zinc silicon arsenide [P4̄2c, #112] by G0W0 with spin-orbit coupling -> computed band gap 1.0 eV [measured: ZnSiAs2 (chalcopyrite, I-42d): band gap = 1.7 eV (298 K)]
LiNbN₂ [I4₁/amd, #141] by DFT-r2SCAN -> magnetic moment 0.0 μB/atom
CsCl-type TiCo, no spin by DFT-r2SCAN -> density 6.90 g/cm³, cohesive energy 4.95 eV/atom, states at Fermi level 1.413 per eV per atom
Mg₄Al₂Te₇ [Cc, #9] by DFT-HSE06 -> computed least direct gap 2.89 eV
Li₂AgAuS₂ [C2/m, #12] by r²SCANh -> formation energy -0.8 eV/atom
Mg2CdTe3 [P3m1], wavelength: 355, thickness: 2000, diameter: 80, bias: 5, gap: HSE06, bands: semilocal by HSE06, with r²SCAN's spin-orbit correction -> computed band gap in the photodiode 2.19 eV
CrVO₂(OH)₂ (001) surface [Pm, #6] by r²SCAN+rVV10 -> surface energy 0.6 J/m2
BiInSe2 [P4/mmm] by r²SCAN+rVV10 -> volume 27 Å³/atom
LaBiO₃ [R3̄, #148], carriers: electrons by a thermal average over PBEsol's bands (fitted to HSE06's, with spin-orbit coupling) -> electrons' conductivity mass on HSE06's bands 0.838 mₑ
W₅NiIr₄ [Pmma, #51] by DFT-r2SCAN -> volume 15 Å³/atom
Ag2ZnSnTe4 [I-4], temperature: 600, bands: hse06, carriers: holes, doping: 19 by AMSET without the carriers' screening of phonons (r²SCAN's bands fitted to HSE06's, with spin-orbit coupling) -> Seebeck coefficient with 10¹⁹ holes per cm³ at 600 K by AMSET 350 μV/K
Li₂In₃AlGe₂Sb₂ [C2, #5] by DFT-r2SCAN -> formation energy -0.3 eV/atom
LiCuO2 [P63/m] by Slack's formula on r²SCAN+U's elastic constants -> lattice thermal conductivity at 300 K by Slack's formula 0.2 W/(m K)
Pb₄Hf₃TiO₁₂ [Pc, #7] by DFT-r2SCAN -> magnetic moment 0.0 μB/atom
CuInSn₂S₄ [P2₁, #4] by a switching path (energies and Berry phases in r²SCAN+rVV10) -> ideal switching field 12.9 MV/cm
LuZrBi₂ [R3̄m, #166] by DFT-r2SCAN (remark: the magnetic order is undecided) -> largest atomic moment 0.21 μB, magnetisation 0.03 T, size of the spin polarisation at Fermi level 23 %, lead of parallel spins over the best other order 2 meV per magnetic atom
CuBe₄CoO₆ [R3̄m, #166] by r²SCAN+U -> lattice thermal conductivity along a at 300 K by the Boltzmann equation in r2SCAN+U 167.54 W/(m K), lattice thermal conductivity along b at 300 K by the Boltzmann equation in r2SCAN+U 167.54 W/(m K), lattice thermal conductivity along c at 300 K by the Boltzmann equation in r2SCAN+U 37.36 W/(m K), lattice thermal conductivity in its best direction at 300 K by the Boltzmann equation in r2SCAN+U 167.54 W/(m K), free path beyond which half of the heat is carried at 300 K by the Boltzmann equation in r2SCAN+U 77.9 nm, mean lattice thermal conductivity with one isotope of each element at 300 K by the Boltzmann equation in r2SCAN+U 128.40 W/(m K)
HfAl₃C₃ [P6₃/mmc, #194] by DFT-r2SCAN -> formation energy -0.4 eV/atom
Zr2TiO3 [P-6] by DFT-r2SCAN -> bulk modulus 210 GPa
Cs₂Te₂S [Pnma, #62] by DFT-r2SCAN -> electronic permittivity by r2SCAN 5.49
WBO3 [P6322] by r²SCAN+U -> magnetic moment 0.0 μB/atom
Re₂IrGaGe₄ [P4̄n2, #118] by DFT-HSE06 -> computed band gap 1.1 eV
Na₄ZnGa₁₂P₁₀ [I4̄3m, #217] by DFT-r2SCAN -> density 4.02 g/cm³, energy above competing phases 77 meV/atom, cohesive energy 3.13 eV/atom
Cr₉C₇N₂ (213̄0) surface [P6̄m2, #187], no spin by DFT-r2SCAN -> surface energy 3.9 J/m2